- a-InGaZnO₄ at a low density of 5.24 g/cm³, In atom (neighbours O at 2.07, 2.13, 2.15, 2.16 and 2.21 Å; nearest metal Ga at 3.18 Å; 4.75 Å from the defect) at an O vacancy (charge +1; the missing O was bonded to 2 Ga and 1 Zn; nearest metals Ga at 1.8 Å, Ga at 1.8 Å, Zn at 2.1 Å, Zn at 2.9 Å and Zn at 3.6 Å): LAK on r2SCAN geometries (remark: a learned potential made the glass; the structure isn't a minimum in HSE06; this form is never the stable one in HSE06) N_s↑ − N_s↓ in the atom's PAW sphere 0.002 electrons, on-site p spin magnetisation within the PAW radius 0.001 electrons, atomic d spin population ρ_d within the PAW radius 0.000 electrons